First-principles data

Task: estimate the DD-RSH-CAM result for interstitial O in TaON (C2/m).
Answer: transition level above valence band (+2/0) 2.03 eV, transition level below conduction band (+2/0) 1.83 eV, transition level above valence band (0/-2) 3.51 eV and transition level below conduction band (0/-2) 0.35 eV

Task: estimate the hybrid DFT (HSE06) result for tantalum at the germanium position (Ta_Ge) in zinc-blende Ge₀.₅Si₀.₅ (remark: further charges may be stable).
Answer: transition level above valence band (+1/0) 0.11 eV, transition level below conduction band (+1/0) 0.99 eV, transition level above valence band (0/-1) 0.51 eV and transition level below conduction band (0/-1) 0.59 eV

Task: estimate the r2SCAN with HSE06 band edges result for niobium at the hafnium position (Nb_Hf) in NASICON-type NaHf₂(AsO₄)₃.
Answer: zero phonon line (hole capture at charge -1) 3.63 eV

Q: What does r2SCAN+rVV10 give for CdZn₂Se₃ (cadmium zinc selenide) (#9)?
A: The rms displacement at 298 K (Se, a) is 0.106 Å, the rms displacement at 298 K (Se, b) is 0.105 Å and the rms displacement at 298 K (Se, c) is 0.107 Å.

Q: What does hybrid DFT (HSE06) give for FrZn₂F₆ (francium zinc fluoride) (#162)?
A: The calculated band gap is 0.4 eV.

Task: estimate the B3LYP result for Lu (#194).
Answer: net moment 0.6 μB/atom

Task: estimate the DFT (r2SCAN) result for the 197Au Mössbauer spectrum of Yb₃AuIn₃Ge₂ (ytterbium gold indium germanide) (#189).
Answer: quadrupole splitting (Au) -0.21 mm/s, field gradient Vzz (Au) -1.99 ×10²¹ V/m² and field gradient's asymmetry (Au) 0.00

Task: estimate the r2SCAN + spin-orbit coupling result for intermetallic Mn₂Fe (#63).
Answer: magnetic anisotropy constant 0.27 MJ/m³ and magnetic anisotropy energy 0.022 meV per magnetic atom

Task: estimate the DFT (r2SCAN) result for SrHgSn (P63mc).
Answer: field gradient Vzz (Hg) 24.9 ×10²¹ V/m² and field gradient's asymmetry (Hg) 0.00

Q: What does r2SCAN + spin-orbit coupling give for free holes in monoclinic SiP₂O₇ (remark: The holes are so heavy that they may hop rather than move in bands, which the calculation assumes)?
A: The highest power factor over relaxation time (300 K) is 11 ×10¹⁰ W/(m K² s).

Q: What does hybrid DFT (HSE06) give for Na2MnPa2Se6 (C2/m)?
A: The calculated least direct gap is 2.04 eV.

Task: estimate the r2SCAN + spin-orbit coupling result for holes in Zr2N2S (P63/mmc) (remark: The undoped crystal's own electrons and holes change the coefficient by 10 μV/K or more up to 10¹⁸ per cm³ at 900 K, and the second set's often at heavier doping and lower temperature too. Those values hang on the gap, and on giving electrons and holes the same relaxation time. r2SCAN usually makes a gap too narrow. HSE06 gives these bands a gap of 1.43 eV).
Answer: highest power factor over relaxation time (600 K) 7.5 ×10¹⁰ W/(m K² s) and highest power factor over relaxation time (900 K) 13 ×10¹⁰ W/(m K² s)